Simulation summary

## Sc2Ge2Se5 (Cm)
PBEsol results
Voigt–Reuss–Hill shear modulus: 34.79 GPa
Hill-averaged Young's modulus: 85.94 GPa
Hill-averaged Poisson ratio: 0.235
v_L (polycrystal): 4.442 km s⁻¹
speed of sound (shear waves, polycrystal): 2.614 km s⁻¹

## Pt5W (R32)
PET-MAD-S 1.6 (machine-learned potential) results
Voigt–Reuss–Hill shear modulus: 78.84 GPa
Hill-averaged Young's modulus: 215.3 GPa
C11: 385.9 GPa
C12: 213.1 GPa
C13: 196.1 GPa
C33: 414.3 GPa